First-principles data

| Crystal | Symmetry | System | Method | Remark | Result |
|---|---|---|---|---|---|
| In4TeS3 | Pm | - | DFT-r2SCAN | - | bulk modulus 23 GPa |
| TaNb3C2P2 | P3m1 | - | mBEEF | - | electronic DOS in a window of about ±0.2 eV centered on the Fermi energy 0.310 states/eV per atom |
| La2Au4Zn3Cd | C222 | - | MACE-MPA-0 (machine-learned potential) | - | G_H 11.34 GPa; Young's modulus (Voigt–Reuss–Hill average) 32.33 GPa; maximum zone-centre phonon frequency ω_max of the modelled cell 153.2 1/cm; formation energy referenced to the I4/mmm phases of LaAu2Zn2 and LaAu2Cd2 9.833 meV/atom; ν_H 0.425; polycrystalline longitudinal elastic wave velocity v_l 2.885 km/s |
| Mg2EuAs2 | P-3m1 | -1% isotropic strain within the (0001) plane | DFT-HSE06 | doubtful | computed E_g 1.10 eV |
| CsKSeS | P3m1 | - | DFT-PBEsol | - | ΔE_f -0.94 eV per atom |
| La2Sc2Si2N | I4/mmm | - | DFT-HSE06 | - | bulk modulus 87 GPa |
| VPd7 | Fm-3m | - | DFT-HSE06 | - | computed E_g 0.00 eV |
| K2NbAsO6 | Fm-3m | - | DFT-PBEsol | - | ν_H 0.210; polycrystalline longitudinal elastic wave velocity v_l 8.622 km/s; shear sound speed (polycrystalline) 5.224 km/s; Debye temperature (elastic) 763.2 K |